Calculated properties

| Compound | Symmetry | Case | Theory | Result | experimental value |
|---|---|---|---|---|---|
| SnPb₃Ge₈ | Cm | - | DFT-PBEsol | density 6.586 g/cm³; mean distance to the nearest neighbour 2.557 Å; lattice constant a 7.465 Å; lattice constant b 12.97 Å; lattice constant c 7.477 Å; β of the conventional cell 113.0 ° | - |
| Ti5Pt3 | P4/mmm | - | DFT-r2SCAN | density 10.79 g/cm³; mean distance to the nearest neighbour 2.728 Å; lattice constant a 3.197 Å; lattice constant c 12.41 Å; mean distance from the Pt site to its first shell of neighbours 2.871 Å | - |
| InSeI | C2/m | - | HSE06+D3 | density 4.843 g/cm³; mean distance to the nearest neighbour 2.645 Å; lattice constant b 4.177 Å; lattice constant c 7.473 Å; β of the conventional cell 118.3 °; mean distance from the In site to its 4 nearest neighbours 2.654 Å | InSeI (tetragonal, I41/a): density = 4.69 g/cm³ (experimental density, not X-ray) |
| B₂AsP | P3m1 | (1+1) SL | DFT-r2SCAN | density 4.184 g/cm³; mean distance to the nearest neighbour 1.992 Å; lattice constant a 3.278 Å; lattice constant c 5.438 Å; mean distance from P to its 4 nearest neighbours 1.991 Å; mean distance from As to its 4 nearest neighbours 2.046 Å | - |
| CdIn₂PbO₆ | R3̄ | - | DFT-r2SCAN | density 7.520 g/cm³; mean distance to the nearest neighbour 2.137 Å; lattice constant a 5.640 Å; lattice constant c 15.52 Å; mean distance from the Pb site to its 6 nearest neighbours 2.188 Å | - |
| Cu₂In₄SbPS₄ | C222 | - | DFT-r2SCAN | density 4.987 g/cm³; mean distance to the nearest neighbour 2.459 Å; lattice constant a 5.868 Å; lattice constant b 16.79 Å; lattice constant c 5.864 Å; mean distance from the S site to its 4 nearest neighbours 2.444 Å | - |
| CdBiP | I2₁2₁2₁ | - | DFT-r2SCAN | density 7.050 g/cm³; mean distance to the nearest neighbour 2.623 Å; lattice constant a 4.920 Å; lattice constant b 7.458 Å; lattice constant c 9.049 Å; mean distance from the Bi site to its 2 nearest neighbours 2.644 Å | - |
| AuAg₂Zn | I4/mmm | - | DFT-r2SCAN | density 12.00 g/cm³; mean distance to the nearest neighbour 2.806 Å; lattice constant a 3.969 Å; lattice constant c 8.401 Å; mean distance from the Ag site to its 12 nearest neighbours 2.862 Å | - |
| Ba2SeTe | P4/mmm | - | DFT-r2SCAN | density 4.926 g/cm³; mean distance to the nearest neighbour 3.435 Å; lattice constant a 4.858 Å; lattice constant c 6.873 Å; mean distance from the Ba site to its 6 nearest neighbours 3.436 Å | - |
| Ta2RuRh | Fm-3m | - | DFT-r2SCAN | density 14.82 g/cm³; mean distance to the nearest neighbour 2.741 Å; lattice constant a 6.330 Å; mean distance from the Ta site to its 8 nearest neighbours 2.741 Å | - |
| PbHg₂ZnSe₄ | Pm | - | DFT-HSE06 | density 7.011 g/cm³; mean distance to the nearest neighbour 2.604 Å; lattice constant a 7.456 Å; lattice constant b 4.272 Å; lattice constant c 7.399 Å; β of the conventional cell 95.98 ° | - |
| Rb₄Au₄Se₃S | Imm2 | - | DFT-r2SCAN | density 6.000 g/cm³; mean distance to the nearest neighbour 2.744 Å; lattice constant a 6.788 Å; lattice constant b 13.70 Å; lattice constant c 8.324 Å; mean distance from Se to its 2 nearest neighbours 2.436 Å | - |
| NaTlSe₂ | R3m | - | DFT-r2SCAN | density 6.192 g/cm³; mean distance to the nearest neighbour 2.907 Å; lattice constant a 4.063 Å; lattice constant c 21.68 Å; mean distance from the Tl site to its 6 nearest neighbours 2.857 Å | - |
| Cd₂Mg₃ZnS₆ | P1 | - | DFT-r2SCAN | density 3.348 g/cm³; mean distance to the nearest neighbour 2.417 Å; lattice constant a 6.947 Å; lattice constant b 6.954 Å; lattice constant c 6.967 Å; mean distance from Zn to its 4 nearest neighbours 2.355 Å | - |
| ZnCd₅Se₆ | P31m | - | DFT-r2SCAN | density 5.494 g/cm³; mean distance to the nearest neighbour 2.571 Å; lattice constant a 7.414 Å; lattice constant c 6.993 Å; mean distance from Cd to its 4 nearest neighbours 2.655 Å; mean distance from Zn to its 4 nearest neighbours 2.469 Å | - |
| Zr2CSi | Pmc21 | - | DFT-r2SCAN | density 6.300 g/cm³; mean distance to the nearest neighbour 2.365 Å; lattice constant a 3.416 Å; lattice constant b 5.066 Å; lattice constant c 6.779 Å; mean distance from the Zr site to its first shell of neighbours 2.758 Å | - |